Simulation summary

formula	system	functional	remark	result
monoclinic gallium oxide	gallium-site lithium, charge +1, spin 3/2, on the Ga site with 4 O at a mean 1.84 Å, about Cs symmetry, nucleus: Li with 4 O at 1.81 to 1.93 Å, part of the defect, 1.93 Å from the atom with the most spin	DD-PBE0 on HSE06 geometries	the ground state is unsure	isotropic hyperfine constant a(⁷Li) -3.41 MHz; ⁷Li dipolar hyperfine coupling T (A∥ = a_iso + 2T) -0.66 MHz; CQ(⁷Li) 0.19 MHz; net unpaired spin inside the atomic Voronoi polyhedron -0.008 electrons
aluminum nitride	nitrogen-site carbon complexed with aluminum-site lithium, charge 0, spin 1/2, about Cs symmetry, nucleus: Li with 3 N at 1.89 to 2.00 Å, part of the defect, 3.36 Å from the atom with the most spin	DFT-HSE06	this charge is never the stable one	isotropic hyperfine constant a(⁷Li) 0.06 MHz; ⁷Li dipolar hyperfine coupling T (A∥ = a_iso + 2T) 0.57 MHz; CQ(⁷Li) -0.50 MHz; ηQ 0.45; net unpaired spin inside the atomic Voronoi polyhedron 0.000 electrons